crystal & system & functional & remark & result \\
\hline
the reaction BHF2* → BHF* + F* on Mo(321) & - & r²SCAN+rVV10//rev-vdW-DF2 & not checked against measurements & surface reaction energy ΔE, each adsorbate in its own cell -1.14 eV \\
CH$_3$CH(CH$_3$)CH(CH$_3$)CH$_3$* → CH$_3$CH(CH$_3$)C(CH$_3$)CH$_3$* + H* on Ru(10-15) & - & optB88-vdW//rev-vdW-DF2 & not checked against measurements & surface reaction energy ΔE, each adsorbate in its own cell -0.17 eV \\
a-SiO$_2$ with a surface OH coverage of 4.1 per nm² & reaction O-H* + Ru(cymene)(chd) → O-Ru(cymene)(chd·H)* (Ru(cymene)(chd) = (1,3-cyclohexadiene)(p-cymene)ruthenium) at a full inhibitor layer of (dimethylamino)trimethylsilane (bound by SiMe3(NMe2) + H* → SiC3H9* + C2H7N; 2.8 per nm²), less one molecule per cell,, slab cell with a surface area of 1.45 nm² & HSE06-D3(BJ)//r²SCAN+rVV10 & not checked against measurements; one patch of a glass that a learned potential made; the slab has a lower form & ΔE$_{rxn}$ (separated reactants → adsorbed products) 0.04 eV \\